Calculated properties

According to SCAN+rVV10, barium hafnium sulfide (R-3c) (remark: doubtful) has a reciprocal of the direction-averaged inverse hole effective mass of 0.356 m₀.
According to DFT-r2SCAN, Rb4OBrI (I4mm) (remark: doubtful) has a reciprocal of the direction-averaged inverse hole effective mass of 1.347 m₀.
At the r²SCAN+SOC level, Li3Lu2ScPt3Sn3 (Imm2) (remark: doubtful) shows a reciprocal of the direction-averaged inverse hole effective mass of 0.298 m₀.
At the DFT-PBEsol level, Na2CdTe2 (sodium cadmium telluride) (P3m1) shows a reciprocal of the direction-averaged inverse hole effective mass of 0.255 m₀, a Hill shear modulus of 10.58 GPa, a VRH Young's modulus of 27.54 GPa, a C11 of 44.17 GPa and a C12 of 22.24 GPa.
According to GLLB-SC, SnGe2Si3N8 (R-3m) (remark: doubtful) has a reciprocal of the direction-averaged inverse hole effective mass of 1.104 m₀.
According to DFT-PBEsol, Zn2GeSiP4 (I-4) has a reciprocal of the direction-averaged inverse hole effective mass of 0.273 m₀, a Hill shear modulus of 53.14 GPa, a VRH Young's modulus of 132.6 GPa, a C11 of 137.2 GPa and a C12 of 61.62 GPa.
At the DFT-r2SCAN level, Sc5YN6 (scandium yttrium nitride) (P2/m) shows a reciprocal of the direction-averaged inverse hole effective mass of 0.350 m₀, a Hill shear modulus of 156.1 GPa, a VRH Young's modulus of 372.3 GPa, a Poisson's ratio (Voigt–Reuss–Hill average) of 0.193 and a polycrystalline P-wave velocity of 9.459 km/s.
At the rVV10 level, LaY3O4Br2I2 (I4mm) shows a reciprocal of the direction-averaged inverse hole effective mass of 0.855 m₀, a Hill shear modulus of 24.73 GPa, a VRH Young's modulus of 61.20 GPa, a maximum zone-centre phonon frequency ω_max of the modelled cell of 566.4 cm-1, a mixing energy relative to Y2O2BrI and La2O2BrI in the P4mm structure of 4.911 meV per atom and a Poisson's ratio (Voigt–Reuss–Hill average) of 0.237.
According to DFT-PBEsol, Al7P2As2Sb3 (I-4m2) has a reciprocal of the direction-averaged inverse hole effective mass of 0.232 m₀, a Hill shear modulus of 35.26 GPa, a VRH Young's modulus of 89.87 GPa, a C11 of 121.6 GPa and a C12 of 28.87 GPa.
At the DFT-r2SCAN level, CsYIn2I2Br4 (P1) (remark: doubtful) shows a reciprocal of the direction-averaged inverse hole effective mass of 1.023 m₀.
At the DFT-r2SCAN level, Rb5AgSOTe (P4mm) (remark: doubtful) shows a reciprocal of the direction-averaged inverse hole effective mass of 2.797 m₀.
According to r²SCAN+D3(BJ), PdPtSn2S8 (palladium platinum tin sulfide) (P-1) has a reciprocal of the direction-averaged inverse hole effective mass of 0.663 m₀, a maximum zone-centre phonon frequency ω_max of the modelled cell of 343.9 cm-1 and a mixing energy relative to PdSnS4 and PtSnS4 in the C2/m structure of 0.056 meV per atom.